Computed values

ordered Ga<sub>0.5</sub>Al<sub>0.5</sub>As (space group P2/m) by DFT-r2SCAN → mean distance between the arsenic site and the 4 closest atoms 2.469 angstrom
ordered In<sub>0.5</sub>Ga<sub>0.5</sub>As (space group Cm) by DFT-r2SCAN → mean distance between the arsenic site and the 4 closest atoms 2.553 angstrom
In<sub>4</sub>Al<sub>2</sub>NAs<sub>5</sub> (space group Pm) by DFT-r2SCAN → mean distance between the arsenic site and the 4 closest atoms 2.556 angstrom
VAs<sub>4</sub> (space group C2/c) by DFT-PBEsol → mean distance between the arsenic site and the 4 closest atoms 2.469 angstrom
LiZnAsO<sub>4</sub> (space group I-4) by DFT-HSE06 (remark: doubtful: two programs disagree under PBEsol) → mean distance between the arsenic site and the 4 closest atoms 1.686 angstrom
In<sub>2</sub>Al<sub>2</sub>N<sub>3</sub>As (space group Cm) by DFT-r2SCAN → mean distance between the arsenic site and the 4 closest atoms 2.377 angstrom
GaAl<sub>2</sub>AsP<sub>2</sub> (space group Cm) by DFT-r2SCAN → mean distance between the arsenic site and the 4 closest atoms 2.443 angstrom